Computed values

r2SCAN gives the Cl_O–F_O pair in m-zirconia a charge-state transition level (+4/+2) referenced to the VBM of -0.42 eV, a charge-state transition level (+2/+1) referenced to the VBM of 3.91 eV and a charge-state transition level (+1/0) referenced to the VBM of 4.05 eV. r2SCAN+rVV10 predicts that SrSn2I6 (C2/m) has an E_hull of 8 meV atom⁻¹, a cohesion energy of 2.94 eV/atom, a calculated density of 4.72 g/cc and a SOC-corrected formation energy of -0.968 eV/atom. r2SCAN+rVV10 gives TiP2Se6 (R3) an E_exf per unit area of 15.7 meV Å⁻², an exfoliation energy per atom of 61 meV atom⁻¹, a single-layer ionization energy (IE) of 6.24 eV and a monolayer electron affinity of 4.76 eV. r2SCAN predicts that the (100) facet of Ru3Si (P4/mmm) (Ru (out of RuSi) termination above 2 Ru) has an electron work function of 4.68 eV. r2SCAN with HSE06 band edges gives Ni on Zn's site in Zn3GaAlSe6 (R3) an E_ZPL (hole capture, initial charge -1) of 1.83 eV, a d_FC (hole capture, initial charge state -1) of 0.23 eV, a mean energy of the phonons coupled to hole capture by a centre of charge -1 of 24 meV, a Huang–Rhys factor S (lower bound, hole capture, q = -1) of 9.4, a classical activation energy for non-radiative capture of a hole by the defect with charge -1 of 2.81 eV and a PL peak position for radiative hole capture by the -1 charge state of 1.60 eV. r2SCAN+U gives the (100) facet of CsCrP2O7 (P21/c) (O termination above O) a surface energy of 0.61 J m⁻². r2SCAN gives the (112) facet of BaAu2Sn2 (P4/nmm) (AuSn termination above Ba2Au2Sn2) an out-of-plane displacement of outer gold atoms (positive away from the slab centre) of -0.53 angstrom and an out-of-plane displacement of outer tin atoms (positive away from the slab centre) of 0.09 angstrom. r2SCAN+rVV10 with HSE06 band edges gives Cd vacancy in Cd3SeS2 (Fdd2) (site 16b at 0.01 0.08 0.5, in the growth that favours it most) (remark: further charges may be stable) a defect formation energy with E_F halfway between the VBM and CBM of 2.01 eV. r2SCAN+rVV10 predicts that the (111) facet of La2YHfAs4 (P2/m) (As termination above La2YHfAs2) has an average surface stress (f_xx + f_yy)/2 (positive in tension) of 1.4 N/m. CCSD(T) embedded in RPA+ predicts that Si_i migration in zincblende zinc sulfide (q = 0) (remark: At the highest saddle the closed shell isn't the lowest electronic state; this method missed its lab check) has a migration energy barrier for 3D percolation of 0.77 eV. r2SCAN+rVV10 with HSE06 band edges predicts that the point defect Sn_In in ordered In0.25Al0.75Sb (P-43m) (Δμ at the growth limit of lowest defect ΔH_f) (remark: further charges may be stable) has a defect formation energy with E_F halfway between the VBM and CBM of 0.34 eV. r2SCAN+rVV10 predicts that La3CuSnSe7 (P63) has a volume per atom of 26.2 Å^3/atom.